## YAuOSe (Cmme)
r2SCAN results
lowest zone-center optical phonon frequency (negative if imaginary): 36.19 1/cm

## orthorhombic KAs (Cmcm)
PBEsol results
near-Fermi-level density of states (DOS, window half-width ≈ 0.2 eV): 0.317 states/eV per atom

## monoclinic Cs3Bi3Te2SSe3 (Cm)
HSE06 results
average distance from the Cs site to its 6 nearest neighbors: 3.668 Å

## CaF2 (Fm-3m)
SCAN results
calculated band gap: 7.92 eV
experimental value: band gap 12.2 eV (fluorite, low temperature)

## trigonal NbSTe (P3m1)
PBEsol+SOC results
near-Fermi-level density of states (DOS, window half-width ≈ 0.2 eV): 0.801 states/eV per atom

## Pb2MgSn2S5 (R-3m)
PBEsol results
remark: without LO-TO splitting
highest phonon wavenumber at q = 0 (without LO–TO splitting): 271 1/cm

## tetragonal Ba4CdTe5 (I4/mmm), using the Ba4SrTe5 cell parameters
PBEsol results
remark: without LO-TO splitting
highest phonon wavenumber at q = 0 (without LO–TO splitting): 146 1/cm

## tetragonal MnCo5As (P4/mmm)
r2SCAN results
remark: doubtful: it relaxed to a cell whose proportions differ from the given one's by over 8%
lowest zone-center optical phonon frequency (negative if imaginary): 120.5 1/cm

## monoclinic In3GaTe2Se2 (Cm)
r2SCAN+rVV10 results
remark: doubtful: it includes the strain energy of another functional's geometry
enthalpy of formation: -0.51 eV atom⁻¹

## Ca3AgMg2 (P4/mmm)
HSE06 results
enthalpy of formation: -0.12 eV atom⁻¹

## cubic Mn2FePb (F-43m)
PET-OMat-S (machine-learned potential) results
remark: not the ground state
enthalpy of formation: 0.48 eV atom⁻¹

## monoclinic NbSnS4 (P2/m)
rVV10 results
calculated band gap: 0.00 eV